monoclinic ordered Al1.5Ga0.5PBi [C2, monoclinic] was studied in mBEEF (remark: doubtful: it includes the strain energy of another functional's geometry), where its E_mix (ref. Al2PBi and Ga2PBi, both I-42d) equals 3.013 meV atom⁻¹.
Within mBEEF, AlGa3P2Bi2 [C2] (remark: doubtful: it includes the strain energy of another functional's geometry) is found to have an E_mix (ref. Al2PBi and Ga2PBi, both I-42d) of 3.424 meV atom⁻¹.